rev-vdW-DF2 predicts that atomic hydrogen incorporated interstitially just below the (100)-oriented Cu surface (least strongly bound atom of the H adlayer (15.4 nm⁻², 9 per cell), lowest-energy site at a depth of up to 2.15 Å, other adatoms remaining on the surface) (remark: a host atom moved far off its site; metastable, as a structure with another adatom moved lies lower) has a height h of H above the top atoms of the bare surface of -1.75 Å, a H–Cu nearest-neighbour distance of 1.82 Å, a d(H–H) to the nearest other atom of the adlayer of 3.51 Å and a H Bader charge of -0.20 e. rev-vdW-DF2 predicts that the hexagonal MoSi$_{2}$(10$\bar{1}$1) surface (Si-terminated) containing one H-on-Mo point defect at a depth of 4.6 Å (vacancy formation included, H at the side of the vacancy) has a height h of H above the top atoms of the bare surface of -3.54 Å, a distance of H from the ideal lattice position of 1.37 Å, a H–Si nearest-neighbour distance of 1.71 Å, a H Bader charge of -0.62 e and a maximal displacement magnitude among host atoms of 0.15 Å. rev-vdW-DF2 predicts that the H_Zr defect 4.6 Å beneath the Si-terminated (021) surface of ZrSi$_{2}$ (axes c < a < b, H sits at the side of the vacancy, whose formation is included) has a height h of H above the top atoms of the bare surface of -4.05 Å, a distance of H from the ideal lattice position of 1.87 Å, a H–Si nearest-neighbour distance of 1.61 Å, a H Bader charge of -0.57 e and a maximal displacement magnitude among host atoms of 0.21 Å. rev-vdW-DF2 predicts that H occupying an interstitial site under the Ni-terminated (100) surface of delta-Ni$_{2}$Si (cell axes ordered b < a < c, 9.6 atoms/nm² of H (5 per cell), weakest-bound adatom at its most stable site no deeper than 2.15 Å, remaining adatoms on the surface) has a height h of H above the top atoms of the bare surface of -1.54 Å, a H–Ni nearest-neighbour distance of 1.67 Å, a H–Si nearest-neighbour distance of 1.94 Å, a d(H–H) to the nearest other atom of the adlayer of 2.50 Å and a H Bader charge of -0.20 e. rev-vdW-DF2 gives H substituting for one W atom at a depth of 3.1 Å in Si-terminated tetragonal WSi$_{2}$(112) (vacancy formation included, H at the side of the vacancy) a height h of H above the top atoms of the bare surface of -3.71 Å, a distance of H from the ideal lattice position of 1.21 Å, a H–Si nearest-neighbour distance of 1.54 Å, a H Bader charge of -0.60 e and a maximal displacement magnitude among host atoms of 0.55 Å. rev-vdW-DF2 predicts that H at a subsurface interstitial site of the Si/Ti-terminated Ti$_{5}$Si$_{3}$(0001) surface (least strongly bound atom of the H adlayer (10.4 nm⁻², 5 per cell), lowest-energy site at a depth of up to 2.15 Å, other adatoms remaining on the surface) has a height h of H above the top atoms of the bare surface of -1.55 Å, a H–Ti nearest-neighbour distance of 2.05 Å, a d_H–H (H atom to closest H) of 2.16 Å, a d(H–H) to the nearest other atom of the adlayer of 2.16 Å and a H Bader charge of -0.66 e. rev-vdW-DF2 predicts that H in place of one Ir atom 1.8 Å below the Ir(100) surface (H sits at the side of the vacancy, whose formation is included) (remark: the real surface reconstructs, unlike this one; metastable, as the impurity lies lower away from the site) has a height h of H above the top atoms of the bare surface of -2.66 Å, a distance of H from the ideal lattice position of 1.25 Å, a H–Ir nearest-neighbour distance of 1.81 Å, a H Bader charge of -0.03 e and a maximal displacement magnitude among host atoms of 0.14 Å. rev-vdW-DF2 gives the transition state for H diffusion into Ru(10$\bar{1}$0) (weakest-bound H_ads of 7 per cell (10.1 atoms nm⁻²), between its minimum-energy sites on the surface and in the first 2.15 Å below, coadsorbates staying on the surface) a height h of H above the top atoms of the bare surface of -0.61 Å, a H–Ru nearest-neighbour distance of 1.69 Å, a d(H–H) to the nearest other atom of the adlayer of 2.67 Å and a H Bader charge of -0.20 e. rev-vdW-DF2 predicts that the H_Mo defect 2.4 Å beneath the Si-terminated (110) surface of Mo$_{3}$Si (vacancy formation included, H at the side of the vacancy) has a height h of H above the top atoms of the bare surface of -1.72 Å, a distance of H from the ideal lattice position of 1.18 Å, a H–Mo nearest-neighbour distance of 1.83 Å, a H–Si nearest-neighbour distance of 2.00 Å, a H Bader charge of -0.33 e and a maximal displacement magnitude among host atoms of 0.50 Å.